Computed values

## C26H18Br4CuN4O2 in P-1
r2SCAN+rVV10 results
NN N–Cu separation: 1.95 Å
NN Cu–Br separation: 2.47 Å

## C5H6BrNO4S in P21/c
r2SCAN+rVV10 results
NN C–H separation: 1.09 Å
NN O–N separation: 1.21 Å
smallest carbon–carbon separation d_min: 1.33 Å
NN O–S separation: 1.44 Å
NN C–Br separation: 1.86 Å